Calculated properties

Crystal & Space group & Case & Theory & Remark & Result \\
\hline
Zr3C2N & P6322 & (10-10) surface, 14.6 Å film & DFT-PBEsol & - & mean distance to the nearest neighbour 2.240 Å; distance between the film's outermost nuclei 12.90 Å; shortest distance between two atoms 2.085 Å \\
MgRuN2(11-20) surface & R3m, No. 160 & t_film = 8.2 Å & DFT-PBE & - & mean distance to the nearest neighbour 1.903 Å; distance between the film's outermost nuclei 6.864 Å; shortest distance between two atoms 1.769 Å \\
Mn2Fe3 & C2/m & (001) surface, 4.4 Å film & DFT-PBEsol & - & mean distance to the nearest neighbour 2.380 Å; distance between the film's outermost nuclei 3.559 Å; shortest distance between two atoms 2.374 Å \\
Ti2PtNiSi2(1 0 0) surface & Pmn2_1, No. 31 & t_film = 5.6 Å & DFT-r2SCAN & - & mean distance to the nearest neighbour 2.388 Å; distance between the film's outermost nuclei 4.133 Å; shortest distance between two atoms 2.215 Å \\
WMo(1 0 0) surface & Cmmm, No. 65 & t_film = 6.3 Å & DFT-PBEsol & - & mean distance to the nearest neighbour 2.592 Å; distance between the film's outermost nuclei 4.399 Å; shortest distance between two atoms 2.589 Å \\
GeBiSbTe4 & Pm, No. 6 & 2D sheet, layer number N = 1 & rev-vdW-DF2 & - & mean distance to the nearest neighbour 2.991 Å; height between the outermost atoms 11.29 Å; lattice constant a 4.272 Å; lattice constant b 7.407 Å \\
GaAlP2 & I-42d & (110) surface, 9.6 Å film & DFT-PBEsol & - & mean distance to the nearest neighbour 2.339 Å; distance between the film's outermost nuclei 8.120 Å; shortest distance between two atoms 2.314 Å \\
InScAl2O6(0 1 0) surface & P2_1/c, No. 14 & t_film = 5.1 Å & DFT-PBEsol & - & mean distance to the nearest neighbour 1.788 Å; distance between the film's outermost nuclei 4.807 Å; shortest distance between two atoms 1.704 Å \\
CdS & - & slab model of the (11-20) surface, ca. 8 Å thick, outermost sulfur exchanged for tellurium & DFT-PBEsol & - & mean distance to the nearest neighbour 2.560 Å; height between the outermost atoms 7.316 Å; distance from a replaced site to the nearest atom of the rest of the film 2.730 Å \\
Cr2CN(0001) surface & P-3m1, No. 164 & t_film = 8.1 Å & DFT-PBE & - & mean distance to the nearest neighbour 1.904 Å; distance between the film's outermost nuclei 6.120 Å; shortest distance between two atoms 1.876 Å \\
Mg4ZnO5 & C2/m & (100) surface, 12.9 Å film & DFT-PBEsol & - & mean distance to the nearest neighbour 1.999 Å; distance between the film's outermost nuclei 11.92 Å; shortest distance between two atoms 1.866 Å \\
Li2MgTl(1 1 0) surface & Fm-3m, No. 225 & t_film = 9.4 Å & DFT-PBEsol & - & mean distance to the nearest neighbour 2.944 Å; distance between the film's outermost nuclei 8.329 Å; shortest distance between two atoms 2.902 Å \\
C54 TiGe2(1 0 0) surface & Fddd, No. 70 & t_film = 5.1 Å & DFT-PBE & - & mean distance to the nearest neighbour 2.447 Å; distance between the film's outermost nuclei 3.061 Å; shortest distance between two atoms 2.372 Å \\
MnGaSn(1 0 0) surface & P4/nmm, No. 129 & t_film = 4.0 Å & DFT (LDA) & - & mean distance to the nearest neighbour 2.519 Å; distance between the film's outermost nuclei 2.985 Å; shortest distance between two atoms 2.432 Å \\
GaAlSb2(11-20) surface & P3m1, No. 156 & t_film = 8.8 Å & DFT-PBE & - & mean distance to the nearest neighbour 2.668 Å; distance between the film's outermost nuclei 7.128 Å; shortest distance between two atoms 2.649 Å \\
chalcostibite-type CuSbSe2(0 1 0) surface & - & t_film = 10.1 Å & DFT-PBE & - & mean distance to the nearest neighbour 2.439 Å; distance between the film's outermost nuclei 8.294 Å; shortest distance between two atoms 2.366 Å \\
LaAgOS(1 0 0) surface & P4/nmm, No. 129 & t_film = 16.4 Å & DFT-PBE & - & mean distance to the nearest neighbour 2.466 Å; distance between the film's outermost nuclei 14.29 Å; shortest distance between two atoms 2.225 Å \\
face-centered cubic La(0 0 1) surface & - & t_film = 15.4 Å & DFT-r2SCAN & - & mean distance to the nearest neighbour 3.603 Å; distance between the film's outermost nuclei 12.62 Å; shortest distance between two atoms 3.590 Å \\
marcasite FeTe2 & Pnnm & (001) surface, 7.8 Å film & DFT-PBE & doubtful & mean distance to the nearest neighbour 2.448 Å; distance between the film's outermost nuclei 5.935 Å; shortest distance between two atoms 2.409 Å \\
hcp Pd(0001) surface & - & t_film = 9.1 Å & DFT-PBEsol & - & mean distance to the nearest neighbour 2.719 Å; distance between the film's outermost nuclei 6.803 Å; shortest distance between two atoms 2.719 Å \\
half-Heusler YNiBi(1 1 0) surface & F-43m, No. 216 & t_film = 9.0 Å & DFT-PBEsol & - & mean distance to the nearest neighbour 2.650 Å; distance between the film's outermost nuclei 7.110 Å; shortest distance between two atoms 2.549 Å \\
WMo2(0 1 0) surface & Fmmm, No. 69 & t_film = 8.9 Å & DFT-PBEsol & - & mean distance to the nearest neighbour 2.656 Å; distance between the film's outermost nuclei 6.533 Å; shortest distance between two atoms 2.652 Å \\
VSSe & P6_3mc, No. 186 & 2D sheet, layer number N = 1 & PBE+D3(BJ) & doubtful & mean distance to the nearest neighbour 2.382 Å; height between the outermost atoms 3.060 Å; lattice constant a 3.213 Å \\
InGaAlAs3(11-20) surface & P3m1, No. 156 & t_film = 6.2 Å & DFT-PBE & - & mean distance to the nearest neighbour 2.504 Å; distance between the film's outermost nuclei 4.929 Å; shortest distance between two atoms 2.451 Å \\